Simulation summary

PBEsol on rescaled r²SCAN geometries run on Cu (space group Fm-3m), B-Cl pair (interstitial B and Cl on Cu's site), 108-site supercell (remark: not checked against measurements; the lone B has another site of nearly the same energy) finished: binding energy (of the most stable configuration found, positive if they attract) = 0.109 eV
rev-vdW-DF2 on r²SCAN+rVV10 geometries run on one Cs atom on free-standing graphene with a V_1 defect (single C vacancy) (remark: the same calculation in r2SCAN+rVV10 missed its lab check) finished: binding energy (at its deepest site, against the free atom, positive if bound) = 2.60 eV, energy relative to the free atom (at the transition state for passing through) = 7.61 eV, energy relative to an adatom on the pristine sheet (at its deepest site) = -1.07 eV, energy relative to an adatom on the pristine sheet (at the transition state for passing through) = 9.14 eV